Simulation summary

1. aqueous conversion of [Y(C4H5O6)(H2O)6]²⁺ (dodecahedral, singlet, ligand bound by 1 alcohol OH and 1 carboxyl O, protonated at alcohol O, carboxyl O and coordinated alcohol O) to [Y(C4H5O6)(H2O)7]²⁺ (dodecahedral, singlet, ligand bound by 1 carboxyl O, protonated at alcohol O ×2 and carboxyl O), balanced by liquid water; ligand, in any protonation state: L-tartrate: r2SCAN-D4/SMD//B3LYP-D4 with no outer waters (remark: not checked against measurements) standard Gibbs energy change at 25 °C 21.3 kJ/mol
2. the aqueous conversion of [Sr(C5H7O2)(OH)(H2O)5] (distorted dodecahedral, singlet, ligand bound by 2 carbonyl O) to [Sr(C5H7O2)(OH)(H2O)7] (capped square antiprismatic, singlet, ligand bound by 1 carbonyl O), balanced by liquid water; ligand, in any protonation state: acetylacetonate: r2SCAN-D4/SMD//B3LYP-D4 with no outer waters (remark: not checked against measurements) standard Gibbs energy change at 25 °C 10.9 kJ/mol
3. aqueous conversion of [Cu(NO3)(OH)(H2O)4] (octahedral, doublet, ligand bound by 1 O) to [Cu(NO3)(OH)(H2O)3] (square pyramidal, doublet, ligand bound by 1 O), balanced by liquid water; ligand, in any protonation state: nitrate: r2SCAN-D4/SMD//B3LYP-D4 with no outer waters (remark: not checked against measurements) standard Gibbs energy change at 25 °C -8.5 kJ/mol
4. aqueous conversion of [TeO(C6H5O7)(OH)3]²⁻ (octahedral, singlet, ligand bound by 1 alcohol O and 1 carboxyl O, protonated at carboxyl O) to [TeO(C6H4O7)(OH)2]²⁻ (octahedral, singlet, ligand bound by 1 alcohol O and 2 carboxyl O), balanced by liquid water; ligand, in any protonation state: citrate: ωB97M-V/SMD//B3LYP-D4 with no outer waters (remark: not checked against measurements) standard Gibbs energy change at 25 °C 8.9 kJ/mol
5. aqueous conversion of [Ce(C4H4O6)(OH)(H2O)4]⁺ (dodecahedral, singlet, ligand bound by 1 alcohol OH and 2 carboxyl O, protonated at alcohol O and coordinated alcohol O) to [Ce(C4H4O6)(OH)(H2O)5]⁺ (dodecahedral, singlet, ligand bound by 1 alcohol O and 1 carboxyl O, protonated at alcohol O and carboxyl O), balanced by liquid water; ligand, in any protonation state: L-tartrate: ωB97M-V/SMD//B3LYP-D4 with 12 explicit outer waters and a learned potential's vibrations (remark: not checked against measurements; unsure by about 10 kJ/mol) standard Gibbs energy change at 25 °C 22.0 kJ/mol
6. the aqueous conversion of [NiF(H2O)5]²⁺ (octahedral, doublet) to [Ni(HF)(OH)(H2O)4]²⁺ (octahedral, quartet), balanced by liquid water: PBE0-D3(BJ)/SMD//B3LYP-D4 with no outer waters (remark: not checked against measurements) standard Gibbs energy change at 25 °C 7.9 kJ/mol
7. the aqueous conversion of [Zr(C3H7NO2)(OH)4(H2O)] (distorted octahedral, singlet, ligand bound by 1 carboxyl O, protonated at amine N) to [Zr(C3H6NO2)(OH)3(H2O)] (octahedral, singlet, ligand bound by 1 amine N and 1 carboxyl O), balanced by liquid water; ligand, in any protonation state: β-alaninate: ωB97M-V/SMD//B3LYP-D4 with no outer waters (remark: not checked against measurements) standard Gibbs energy change at 25 °C -10.6 kJ/mol
8. the aqueous conversion of [MoO3(C7H4O3)(H2O)]²⁻ (octahedral, singlet, ligand bound by 1 carboxyl O and 1 phenolic O) to [MoO3(C7H4O3)]²⁻ (trigonal bipyramidal, singlet, ligand bound by 1 carboxyl O and 1 phenolic O), balanced by liquid water; ligand, in any protonation state: salicylate: ωB97M-V/SMD//B3LYP-D4 with 12 explicit outer waters and a learned potential's vibrations (remark: not checked against measurements; unsure by about 10 kJ/mol) standard Gibbs energy change at 25 °C 21.0 kJ/mol
9. reaction [HgBr(H2O)5]⁺ (octahedral, singlet) → [HgBr(H2O)4]⁺ (trigonal bipyramidal, singlet) in water, mass-balanced with liquid-phase water: ωB97M-V/SMD//B3LYP-D4 with 12 explicit outer waters and a learned potential's vibrations (remark: not checked against measurements; unsure by about 10 kJ/mol) standard Gibbs energy change at 25 °C 4.0 kJ/mol
10. aqueous conversion of [VO(SO4)(H2O)4] (distorted octahedral, doublet, ligand bound by 1 sulfuryl O) to [VO(SO4)(H2O)3] (octahedral, doublet, ligand bound by 2 sulfuryl O), balanced by liquid water; ligand, in any protonation state: sulfate: r2SCAN-D4/SMD//B3LYP-D4 with no outer waters (remark: not checked against measurements) standard Gibbs energy change at 25 °C 2.0 kJ/mol
11. aqueous conversion of [Y(C2O4)(OH)(H2O)5] (dodecahedral, singlet, ligand bound by 2 carboxyl O) to [Y(C2O4)(OH)(H2O)4] (pentagonal bipyramidal, singlet, ligand bound by 2 carboxyl O), balanced by liquid water; ligand, in any protonation state: oxalate: PBE0-D3(BJ)/SMD//B3LYP-D4 with no outer waters (remark: not checked against measurements) standard Gibbs energy change at 25 °C -13.0 kJ/mol
12. the aqueous conversion of [Mn(C2HO4)(H2O)4]⁺ (octahedral, sextet, ligand bound by 2 carboxyl O, protonated at carboxyl O) to [Mn(C2HO4)(H2O)5]⁺ (octahedral, sextet, ligand bound by 1 carboxyl O, protonated at carboxyl O), balanced by liquid water; ligand, in any protonation state: oxalate: LC-ωPBE-D3(BJ)/SMD//B3LYP-D4 with no outer waters (remark: not checked against measurements) standard Gibbs energy change at 25 °C 8.1 kJ/mol
13. aqueous conversion of [Cu(NH3)(H2O)5]³⁺ (octahedral, triplet) to [Cu(NH3)(H2O)5]³⁺ (octahedral, singlet): r2SCAN-D4/SMD//B3LYP-D4 with no outer waters (remark: not checked against measurements) standard Gibbs energy change at 25 °C 55.9 kJ/mol
14. aqueous conversion of [Sc(SO4)(OH)(H2O)5] (pentagonal bipyramidal, singlet, ligand bound by 1 sulfuryl O) to [Sc(SO4)(OH)(H2O)4] (octahedral, singlet, ligand bound by 1 sulfuryl O), balanced by liquid water; ligand, in any protonation state: sulfate: ωB97M-V/SMD//B3LYP-D4 with no outer waters (remark: not checked against measurements) standard Gibbs energy change at 25 °C -17.2 kJ/mol
15. the aqueous conversion of [Bi(C2H3O2)(OH)(H2O)4]⁺ (pentagonal pyramidal, singlet, ligand bound by 1 carboxyl O) to [Bi(C2H3O2)(OH)(H2O)6]⁺ (dodecahedral, singlet, ligand bound by 1 carboxyl O), balanced by liquid water; ligand, in any protonation state: acetate: ωB97M-V/SMD//B3LYP-D4 with 12 explicit outer waters and a learned potential's vibrations (remark: not checked against measurements; unsure by about 10 kJ/mol) standard Gibbs energy change at 25 °C 19.0 kJ/mol
16. aqueous conversion of [Sb(C2H4NO2)2(OH)(H2O)] (pentagonal pyramidal, singlet, ligand bound by 2 amine N and 2 carboxyl O) to [Sb(C2H4NO2)2(OH)] (square pyramidal, singlet, ligand bound by 2 amine N and 2 carboxyl O), balanced by liquid water; ligand, in any protonation state: glycinate: ωB97M-V/SMD//B3LYP-D4 with 12 explicit outer waters and a learned potential's vibrations (remark: not checked against measurements; unsure by about 10 kJ/mol) standard Gibbs energy change at 25 °C 21.0 kJ/mol
17. aqueous conversion of [Bi(C5H7O2)(OH)(H2O)2]⁺ (roughly square pyramidal, singlet, ligand bound by 2 carbonyl O) to [Bi(C5H7O2)(OH)(H2O)3]⁺ (pentagonal pyramidal, singlet, ligand bound by 2 carbonyl O), balanced by liquid water; ligand, in any protonation state: acetylacetonate: LC-ωPBE-D3(BJ)/SMD//B3LYP-D4 with no outer waters (remark: not checked against measurements) standard Gibbs energy change at 25 °C 6.1 kJ/mol
18. aqueous conversion of [Bi(H3SiO4)2(H2O)3]⁺ (roughly square pyramidal, singlet, ligand bound by 2 O, protonated at O ×6) to [Bi(H3SiO4)2(H2O)2]⁺ (seesaw, singlet, ligand bound by 2 O, protonated at O ×6), balanced by liquid water; ligand, in any protonation state: silicate: r2SCAN-D4/SMD//B3LYP-D4 with no outer waters (remark: not checked against measurements) standard Gibbs energy change at 25 °C 17.1 kJ/mol
19. aqueous conversion of [WO2(C3H4O3)(OH)(H2O)]⁻ (distorted octahedral, singlet, ligand bound by 1 alcohol O and 1 carboxyl O) to [WO2(C3H4O3)(OH)]⁻ (trigonal bipyramidal, singlet, ligand bound by 1 alcohol O and 1 carboxyl O), balanced by liquid water; ligand, in any protonation state: L-lactate: ωB97M-V/SMD//B3LYP-D4 with no outer waters (remark: not checked against measurements) standard Gibbs energy change at 25 °C 2.3 kJ/mol
20. aqueous conversion of [Ru(C2H5O7P2)(OH)(H2O)2] (octahedral, triplet, ligand bound by 1 alcohol O and 2 phosphoryl O, protonated at phosphoryl O ×2) to [Ru(C2H6O7P2)(OH)2(H2O)2] (octahedral, triplet, ligand bound by 2 phosphoryl O, protonated at alcohol O and phosphoryl O ×2), balanced by liquid water; ligand, in any protonation state: 1-hydroxyethane-1,1-diphosphonate: LC-ωPBE-D3(BJ)/SMD//B3LYP-D4 with no outer waters (remark: not checked against measurements) standard Gibbs energy change at 25 °C 11.6 kJ/mol
21. aqueous conversion of [Mn(C6H5O7)(H2O)3] (octahedral, quintet, ligand bound by 1 alcohol O and 2 carboxyl O, protonated at carboxyl O) to [Mn(C6H6O7)(OH)(H2O)2] (octahedral, quintet, ligand bound by 1 alcohol OH and 2 carboxyl O, protonated at carboxyl O and coordinated alcohol O), balanced by liquid water; ligand, in any protonation state: citrate: ωB97M-V/SMD//B3LYP-D4 with no outer waters (remark: not checked against measurements) standard Gibbs energy change at 25 °C -1.4 kJ/mol
22. aqueous conversion of [Pb(C3H2O4)2(H2O)]²⁻ (distorted seesaw, singlet, ligand bound by 3 carboxyl O) to [Pb(C3H2O4)2]²⁻ (seesaw, singlet, ligand bound by 4 carboxyl O), balanced by liquid water; ligand, in any protonation state: malonate: LC-ωPBE-D3(BJ)/SMD//B3LYP-D4 with no outer waters (remark: not checked against measurements) standard Gibbs energy change at 25 °C -15.9 kJ/mol
23. the aqueous conversion of [CoI2(H2O)4] (octahedral, quartet) to [CoI2(H2O)2] (tetrahedral, quartet), balanced by liquid water: r2SCAN-D4/SMD//B3LYP-D4 with no outer waters (remark: not checked against measurements) standard Gibbs energy change at 25 °C -7.2 kJ/mol
24. aqueous conversion of [SnI(H2O)5]⁺ (pentagonal pyramidal, singlet) to [SnI(H2O)3]⁺ (seesaw, singlet), mass-balanced with liquid-phase water: r2SCAN-D4/SMD//B3LYP-D4 with no outer waters (remark: not checked against measurements; a structure keeps a stray imaginary mode) standard Gibbs energy change at 25 °C -16.5 kJ/mol
25. aqueous conversion of [Zr(C6H10NO4)(OH)(H2O)2] (capped octahedral, singlet, ligand bound by 2 alcohol O, 1 amine N and 1 carboxyl O) to [Zr(C6H11NO4)(OH)2(H2O)] (pentagonal bipyramidal, singlet, ligand bound by 1 alcohol O, 1 alcohol OH, 1 amine N and 1 carboxyl O, protonated at coordinated alcohol O), balanced by liquid water; ligand, in any protonation state: bicinate: LC-ωPBE-D3(BJ)/SMD//B3LYP-D4 with no outer waters (remark: not checked against measurements) standard Gibbs energy change at 25 °C 0.0 kJ/mol
26. the aqueous conversion of [Cu(C6H5N3)2(H2O)]⁺ (T-shaped, singlet, ligand bound by 2 ring N, protonated at ring N ×2) to [Cu(C6H5N3)2]⁺ (linear, singlet, ligand bound by 2 ring N, protonated at ring N ×2), balanced by liquid water; ligand, in any protonation state: benzotriazole: LC-ωPBE-D3(BJ)/SMD//B3LYP-D4 with no outer waters (remark: not checked against measurements) standard Gibbs energy change at 25 °C -8.3 kJ/mol
27. the aqueous conversion of [Ca(C2H5O7P2)(H2O)6]⁻ (pentagonal bipyramidal, singlet, ligand bound by 1 phosphoryl O, protonated at alcohol O and phosphoryl O) to [Ca(C2H5O7P2)(H2O)4]⁻ (octahedral, singlet, ligand bound by 2 phosphoryl O, protonated at alcohol O and phosphoryl O), balanced by liquid water; ligand, in any protonation state: 1-hydroxyethane-1,1-diphosphonate: ωB97M-V/SMD//B3LYP-D4 with 12 explicit outer waters and a learned potential's vibrations (remark: not checked against measurements; unsure by about 10 kJ/mol) standard Gibbs energy change at 25 °C 5.0 kJ/mol
28. aqueous conversion of [Hf(C3H6NO3)(OH)3(H2O)] (distorted octahedral, singlet, ligand bound by 1 alcohol O and 1 carboxyl O, protonated at amine N) to [Hf(C3H6NO3)(OH)3(H2O)] (octahedral, singlet, ligand bound by 1 amine N and 1 carboxyl O, protonated at alcohol O), ligand, in any protonation state: L-serinate: PBE0-D3(BJ)/SMD//B3LYP-D4 with no outer waters (remark: not checked against measurements) standard Gibbs energy change at 25 °C -16.8 kJ/mol
29. aqueous conversion of [Ce(H3SiO4)2(OH)(H2O)4] (capped octahedral, doublet, ligand bound by 2 O, protonated at O ×6) to [Ce(H2SiO4)(H3SiO4)(H2O)4] (capped octahedral, doublet, ligand bound by 3 O, protonated at O ×5), balanced by liquid water; ligand, in any protonation state: silicate: ωB97M-V/SMD//B3LYP-D4 with 12 explicit outer waters and a learned potential's vibrations (remark: not checked against measurements; unsure by about 10 kJ/mol) standard Gibbs energy change at 25 °C 26.0 kJ/mol
30. aqueous conversion of [Au(C2H4NO2)2]⁺ (square planar, singlet, ligand bound by 2 amine N and 2 carboxyl O) to [Au(C2H4NO2)(C2H5NO2)(OH)]⁺ (square planar, singlet, ligand bound by 2 amine N and 1 carboxyl O, protonated at carboxyl O), balanced by liquid water; ligand, in any protonation state: glycinate: PBE0-D3(BJ)/SMD//B3LYP-D4 with no outer waters (remark: not checked against measurements) standard Gibbs energy change at 25 °C 28.9 kJ/mol
31. aqueous conversion of [Cu(C2H2N3)(C2H3N3)(H2O)3]⁺ (square pyramidal, doublet, ligand bound by 2 ring N, protonated at ring N) to [Cu(C2H2N3)(C2H3N3)(H2O)4]⁺ (octahedral, doublet, ligand bound by 2 ring N, protonated at ring N), balanced by liquid water; ligand, in any protonation state: 1,2,4-triazole: ωB97M-V/SMD//B3LYP-D4 with no outer waters (remark: not checked against measurements) standard Gibbs energy change at 25 °C 6.1 kJ/mol
32. aqueous conversion of [TiO(C2H3O2)2(OH)2]²⁻ (distorted octahedral, singlet, ligand bound by 3 carboxyl O) to [TiO(C2H3O2)2(OH)2(H2O)]²⁻ (octahedral, singlet, ligand bound by 2 carboxyl O), balanced by liquid water; ligand, in any protonation state: acetate: ωB97M-V/SMD//B3LYP-D4 with no outer waters (remark: not checked against measurements) standard Gibbs energy change at 25 °C 5.6 kJ/mol